First-principles data

r2SCAN+rVV10 predicts that a neutral S-on-Te antisite defect (site 1 of 3) in WMo<sub>3</sub>S<sub>2</sub>Te<sub>6</sub> [Pmm2, #25] (24-atom cell) has a mean outward relaxation of the nearest neighbours around the defect of -0.071 angstrom and a maximum displacement of a host atom from its unrelaxed position of 0.105 angstrom.

DFT (r2SCAN) gives a neutral V vacancy in VW2CN2 [P-6m2] (24-atom cell) a mean outward relaxation of the nearest neighbours around the defect of 0.067 angstrom and a maximum displacement of a host atom from its unrelaxed position of 0.070 angstrom.